First-principles data

We ran BEEF-vdW on rev-vdW-DF2 geometries on an ordered monolayer of the thiol C6HF5S (R-SH → RS* + H*, R = pentafluorophenyl, H* on a surface anion) on bare α-Al2O3(0001) (3.41 molecules per nm², 2 per cell) (remark: not checked against measurements) and found that its ΔE_rxn per molecule (vs uncoated surface + gas, negative if favourable) is -1.58 eV. We ran r²SCAN on HSE06 geometries on the point defect B_{Si} in sinoite (Si₂N₂O) (charge 0, spin 1/2, about C1 symmetry, nucleus: O with 2 Si at 1.61 to 1.64 Å, 2.73 Å from the atom with the most spin) (remark: in a test radical the isotropic part was over 25% off the all-electron value) and found that its isotropic ¹⁷O HFCC is -0.93 MHz and its ¹⁷O axial hyperfine parameter b with A∥ = a + 2b is -4.01 MHz. We ran r²SCAN with spin–orbit coupling + Boltzmann transport with a constant mean free path on Li₂AgPb [F4̄3m] (r2SCAN structure) (remark: the same calculation in r2SCAN missed its lab check) and found that its apparent carrier concentration from the magnitude of the mean Hall coefficient at 295 K is 2.06 ×10²² cm⁻³ and its ratio of Hall mobility to mean free path (in nm) at 295 K is 2.10 cm²/(V s). When gaseous SiF(SH)⁻ (doublet, anion of: fluoro(sulfanyl)silicon) is calculated with ωB97X-D3(BJ), the Hirshfeld charge of the silicon atom is -0.33 e, the Hirshfeld charge of the fluorine atom is -0.31 e, the Hirshfeld partial charge of the hydrosulfido ligand is -0.36 e, the Hirshfeld spin population ρ_spin(Si) is 0.83, the Hirshfeld spin population ρ_spin(F) is 0.06 and the Hirshfeld spin population on the sulfanyl ligand is 0.11. When the reaction Mo(C6H6)(CO)* → Mo(CO)* + C6H6* on Mo(110) is calculated with harmonic transition-state theory on r²SCAN+rVV10//rev-vdW-DF2 (remark: the same calculation in rev-vdW-DF2 missed its lab check on barriers; close to its periodic image, so may depend on the cell's size), the log10 kf(200 °C) in s⁻¹ is 4.0, the log10 kf(300 °C) in s⁻¹ is 5.6, the log10 kf(400 °C) in s⁻¹ is 6.8 and the log10 of the reverse rate coefficient in s⁻¹ per surface site at 300 °C, for unit coverages of the reacting species is 9.6. When bulk InP (F-43m) in which Si substitutes for 6.25% of the P (N_Si = 1.2×10²¹ cm⁻³) (periodic array of neutral dopants, at the undoped r2SCAN+rVV10 lattice, no spin-orbit coupling) is calculated with HSE06 on r²SCAN geometries (remark: not checked against measurements; the mass is rough, as the band is strongly mixed), the band velocity at EF normalised to the undoped value after correction for band folding by the dopant array is 1.04. When the reaction of HF with Si(SiH₃)(OSiH₃)₃ in water to give SiF(OSiH₃)₃ and SiH₄ (undissociated molecules at 1 mol/L in pure water, no explicit solvent) is calculated with PBE0-D3(BJ)/SMD//B3LYP-D4 (remark: checked against only a few measurements; the continuum hydrates HF too weakly), the free-energy change ΔG from reactants to products at 25 °C is -135.5 kJ/mol. When dissociative electron ionisation of isolated PtBr(CO)₂ (products: PtBr(CO), CO⁺, 2 e⁻) is calculated with PBE0-D3(BJ)//ωB97X-D3(BJ) (remark: not checked against measurements), the thermochemical onset at 0 K is 15.17 eV. We ran r²SCAN+rVV10 on NiCp2 adsorbed on α-cristobalite SiO2(101) with 2.4 OSiMe3 and 2.4 OH per nm² (coverage 0.61 per nm², intact) (remark: one of several forms of this termination; at best metastable, as a reacted form is lower in r2SCAN+rVV10) and found that its net atoms-in-molecules (Bader) charge on the adsorbate is 0.00 e, its VL shift upon adsorption is -0.03 eV and its absolute Hirshfeld spin moment of the adsorbate is 1.96 μ_B. We ran r²SCAN + T-matrix and Boltzmann transport on the point defect Ge_{As} in InAs (charge -1, no free-carrier scattering, 1e20 defects/cm³) (remark: this method missed its lab check on dopants that give free carriers; the defect's scattering is probably a little low; the change in the bonds probably reaches beyond the atoms calculated; the host's gap nearly or wholly closes in this functional) and found that its kL (T = 200 K) is 34.1 W/(m K), its kL (T = 400 K) is 15.4 W/(m K) and its kL (T = 600 K) is 9.43 W/(m K). We ran rev-vdW-DF2//r²SCAN+rVV10 on the etch step (*Si)2(*SiF)SiF + HF(g) → (*Si)2SiF2 + *SiHF (HF breaking the Si-Si dimer bond; doped with P; P in place of a subsurface Si, two bonds from the site) on F-Si(100) surface (2×1, 1 F on each dimer atom) (1.18 nm² cell) (remark: not checked against measurements; a state is metallic, and so sensitive to the k-mesh) and found that its energy of adsorption before reaction (negative = favourable) is -0.35 eV. When a full inhibitor layer of 1-octanethiol (bound by OctSH + NH2* → C8H17S* + NH3) on amorphous Si3N4 with 4.3 NH2 and 4.3 NH per nm² (1.16 nm² cell, 3.4 molecules per nm²) is calculated with r²SCAN+rVV10 (remark: one patch of a glass that a learned potential made; the slab has a lower form; this layer may not form), the largest gap diameter with the least tightly bound molecule missing is 1.9 angstrom, the fractional surface coverage by the molecules' van der Waals spheres is 0.98, the largest pinhole diameter is 0.9 angstrom and the mean thickness of the molecular layer, from the surface to each molecule's top atom is 8.1 angstrom.